Calculated properties

crystal & space group & case & functional & remark & relative energy vs. the P213 polymorph [meV/atom] \\
\hline
low quartz (silicon(IV) oxide) & - & - & LDA & doubtful: it includes the strain energy of another functional's geometry & -11.28 \\
hexagonal cobalt monosilicide & P63/mmc, hexagonal & from an initial WZ structure & SevenNet-l3i5 (machine-learned potential) & - & 690.0 \\
FeSi & F-43m & - & r2SCAN & doubtful: it includes the strain energy of another functional's geometry & 1018 \\